DFT results

compound; space group; case; theory; remark; surface energy σ [J/m²]
PtTe₅ (platinum telluride); #11; (001) surface plane; r²SCAN+rVV10; -; 0.18
elpasolite K₂NaFeF₆ (111) surface; -; -; DFT (r2SCAN); -; 0.53
Pt-Cu-Be compound PtCu₃Be₄; #139; (001) surface plane; DFT (r2SCAN); -; 1.83
CdGaAlSiAs₄ (110) surface; #113; -; DFT (r2SCAN); -; 0.71
Pb₄HfS₆ (lead hafnium sulfide); #167; (10-10) surface plane; r²SCAN+rVV10; -; 0.41
BaPdS (barium palladium sulfide); #198; (211) surface plane; DFT-PBEsol; -; 0.62
Ca-Be-Zn compound CaBe₂Zn₉; #141; (301) surface plane; DFT (r2SCAN); -; 1.30
MgAl₃NOF₁₂ (110) surface; #8; -; r²SCAN+rVV10; -; 0.65
NaSnN; P63mc; (10-11) surface; r²SCAN+rVV10; may be polar; 1.00
Si₄C₄O (11-20) surface; #164; -; DFT (r2SCAN); -; 2.86
BaHgGeTe4; Ama2; (120) surface; DFT (r2SCAN); perhaps lowered by a distortion; 0.33
ScGaAl₂O₆ (scandium gallium aluminum oxide); #33; (100) surface plane; DFT (r2SCAN); -; 1.74
GaSi2Se; P-3m1; (0001) surface; r²SCAN+rVV10; -; 0.13
Be₂Ga₂O₅ (beryllium gallium oxide); #46; (101) surface plane; DFT-PBEsol; may be polar; 1.20
NiCuSi; P63/mmc; (10-13) surface, no spin; DFT (r2SCAN); -; 1.45
Ta4C3P; P63/mmc; (10-11) surface; r²SCAN+rVV10; -; 2.69